Computed values

| crystal | space group | case | theory | Seebeck coefficient at 300 K (doping 1e+18 per cm³) [μV/K] | Seebeck coefficient at 300 K (doping 1e+19 per cm³) [μV/K] | Seebeck coefficient at 300 K (doping 1e+20 per cm³) [μV/K] | Seebeck coefficient at 300 K (doping 1e+21 per cm³) [μV/K] |
|---|---|---|---|---|---|---|---|
| monoclinic BaTeO4 | P2_1/c, #14 | conduction electrons | r²SCAN + SOC | -425 | -233 | -83 | -20 |